Calculated properties

Compound  Symmetry  Method  Lattice constant a [Å]  Lattice constant c [Å]  lab value
Rh2TiSn  I4/mmm  vdW-DF-cx  4.094  7.315  -
tetragonal YNi₂B₂C  I4/mmm  vdW-DF3-opt2  3.527  10.350  a = 3.53, c = 10.57 Å (body-centered tetragonal, single crystal, x-ray diffraction)